Ba3Zr2Te2S5 (I4/mmm, no. 139) | derived from perturbation theory for the dielectric response (r²SCAN) | maximum principal refractive index n_max: 2.99 | largest principal Born effective charge of Zr: 8.03 e